Calculated properties

ScAgIn2 (No. 225) was studied in rSCAN, where its formation enthalpy equals -0.24 eV per atom.

SrYAu2Zn2 (No. 164) was studied in PBEsol, where its formation enthalpy equals -0.62 eV per atom.